Computed values

[r2SCAN+rVV10] AgIn3As2S2 in P-4m2, (001) surface: ionization energy = 5.9 eV
[PBEsol+DMFT at 600 K with a fixed double counting, paramagnetic] tetragonal Mn₂Ga₅ in P4/mbm: DMFT gap in the paramagnetic phase = 0.0 eV, largest equal-time local moment ⟨m_z²⟩^(1/2) from dynamical mean-field theory (DMFT) = 2.79 μ_B, max. long-lived local moment m_z (DMFT, PM phase) = 2.22 μ_B
[r2SCAN meta-GGA] CdInAlS4 in I-4: shear modulus = 20 GPa, Young's modulus (Y) = 51 GPa
[r2SCAN meta-GGA] tetragonal V₄Zn₅ in I4/mmm, (100) surface plane: vacuum work function = 3.6 eV